The (11-20) surface of ZnAl10O16 (space group R3m) was studied in r2SCAN, where its surface energy σ equals 1.9 J/m².

the (113) Os$_4$PaSc$_3$ surface (space group P4/mmm) was studied in r2SCAN, where its surface energy σ equals 2.2 J/m².

the (010) IrZr surface (space group Cmcm) was studied in r2SCAN, where its surface energy σ equals 1.8 J/m².

Within r2SCAN, the (101) Ag$_2$BeSiTe$_4$ surface (space group I$\bar{4}$) is found to have a surface energy σ of 0.3 J/m².

the (112) CoFeP surface (space group Pnma) was studied in r2SCAN, where its surface energy σ equals 1.7 J/m².

Within r2SCAN+rVV10, the (10$\bar{1}$) Cr$_3$K$_2$Te$_6$ surface (space group C2/m) is found to have a surface energy σ of 0.4 J/m².

Within r2SCAN, the (121) GdMnO$_3$ surface (space group Pnma) is found to have a surface energy σ of 1.2 J/m².

Within r2SCAN, the (211) Cs$_5$Te$_3$ surface (space group I4/m) (remark: perhaps lowered by a distortion) is found to have a surface energy σ of 0.2 J/m².